According to DFT (r2SCAN), Ag6(BO4)(SO4) in #141 has a states at the Fermi level per eV per atom of its element (Ag 4d) of 0.33, a states at the Fermi level per eV per atom of its element (B 2p) of 0.003, a states at the Fermi level per eV per atom of its element (S 3p) of 0.010 and a states at the Fermi level per eV per atom of its element (O 2p) of 0.27.
At the DFT (r2SCAN) level, intermetallic YScPd in #62 shows a states at the Fermi level per eV per atom of its element (Y 4d) of 1.18, a states at the Fermi level per eV per atom of its element (Sc 3d) of 1.18 and a states at the Fermi level per eV per atom of its element (Pd 4d) of 0.13.
At the DFT (r2SCAN) level, Sr2InGeS5 in #36 shows a states at the Fermi level per eV per atom of its element (Sr 4d) of 0.019, a states at the Fermi level per eV per atom of its element (In 5s) of 0.10, a states at the Fermi level per eV per atom of its element (In 5p) of 0.010, a states at the Fermi level per eV per atom of its element (Ge 4s) of 0.091, a states at the Fermi level per eV per atom of its element (Ge 4p) of 0.055 and a states at the Fermi level per eV per atom of its element (S 3p) of 0.036.
At the DFT (r2SCAN) level, barium silver ruthenium oxide (BaAgRu2O8) in #12 shows a states at the Fermi level per eV per atom of its element (Ag 4d) of 0.50, a states at the Fermi level per eV per atom of its element (Ba 5d) of 0.071, a states at the Fermi level per eV per atom of its element (Ru 4d) of 0.87 and a states at the Fermi level per eV per atom of its element (O 2p) of 0.36.